Computed values

Crystal; Symmetry; Theory; Remark; Formation energy referenced to the Pnnm phases of InS and InSe [meV atom⁻¹]
In2SeS; Pmn21; optB86b-vdW; doubtful: it includes the strain energy of another functional's geometry; 7.126